Computed values

compound; symmetry; case; functional; remark; common logarithm of the vacancy content per matrix atom that puts half of the O in O–vacancy complexes at 100 °C; common logarithm of the vacancy content per matrix atom that puts half of the O in O–vacancy complexes at 400 °C; common logarithm of the vacancy content per matrix atom that puts half of the O in O–vacancy complexes at 800 °C
tetragonal Ta4N5; I4/m, No. 87; O at a vacancy trap on the Ta sublattice; r2SCAN+rVV10 on rescaled r2SCAN geometries; not checked against measurements; -9.7; -5.6; -3.7